Calculated properties

crystal & symmetry & case & theory & remark & formation energy [eV per atom] \\
\hline
cubic Ti2Rh6B & #225 & - & PET-OMat-S (machine-learned potential) & - & -0.7 \\
Cs3GaF6 & R-3 & - & DFT (LDA) & doubtful: it includes the strain energy of another functional's geometry & -3.0 \\
rhombohedral BaAu2Sn & #166 & - & MACE-MPA-0 (machine-learned potential) & - & -0.6 \\
YTiIr2Al & I-4m2 & - & MACE-MPA-0 (machine-learned potential) & - & -0.9 \\
TiVGe & P4/nmm & - & DFT-r2SCAN & - & -0.6 \\
tetragonal Ca4MgAg & #123 & - & DFT-PBEsol & - & -0.1 \\
hexagonal CrIr5 & #189 & - & r2SCAN-L & doubtful: it includes the strain energy of another functional's geometry & -0.1 \\
monoclinic TaAg2Pt2 & #8 & - & DFT-PBEsol & - & -0.3 \\
rhombohedral Sb2S2Te & #160 & atomically thin sheet, 1 ML & vdW-DF3-opt2 & - & -0.2 \\
trigonal ordered Ta0.5Nb0.5N & #164 & - & DFT (LDA) & doubtful: it includes the strain energy of another functional's geometry & -1.4 \\
MnP-type molybdenum monoarsenide & #62 & - & optPBE-vdW & - & -0.2 \\
monoclinic Al2YBiO6 & #8 & - & DFT-PBEsol & - & -2.7 \\
V12Zn3HgN2 & I4mm & - & DFT-PBEsol & - & -0.3 \\
monoclinic BiAl2BO6 & #5 & - & DFT (LDA) & doubtful: it includes the strain energy of another functional's geometry & -2.6 \\
Sc4O & Cmce & - & DFT-r2SCAN & doubtful: it includes the strain energy of another functional's geometry & -1.2 \\
rhombohedral Nb2V3Al & #166 & - & DFT-PBEsol & - & -0.1 \\
tetragonal Sr2Ir3CuGa4 & #115 & - & AM05 & doubtful: it includes the strain energy of another functional's geometry & -0.4 \\
hexagonal Sc3Rh2In3 & #189 & - & DFT (LDA) & doubtful: it includes the strain energy of another functional's geometry & -0.7 \\
monoclinic Ba2Ga2O5 & #12 & - & DFT-r2SCAN & - & -2.5 \\
monoclinic Sc3TiNiPd3 & #15 & - & DFT-PBEsol & - & -0.7 \\
cubic ordered Mg0.25Cd0.75Se & #215 & - & MACE-MPA-0+D3(BJ) (machine-learned potential) & - & -0.7 \\
LaNiN & P42/mmc & - & MACE-MPA-0 (machine-learned potential) & - & -0.9 \\
tetragonal BaZnAl3 & #119 & - & r2SCAN+SOC & doubtful: it includes the strain energy of another functional's geometry & -0.3 \\
orthorhombic NbVMoSi2 & #65 & - & LAK & doubtful: it includes the strain energy of another functional's geometry & -0.5 \\